First-principles data

We ran SOGGA11 on substitutional Mg on the Sc site (Mg_Sc) (site 1 of 3) in ZrSc3Ge2C2 (P3m1, no. 156) (1 out of 12) and found that its mean density of states in a window of roughly ±0.4 eV centred on EF is 0.300 states/eV per atom.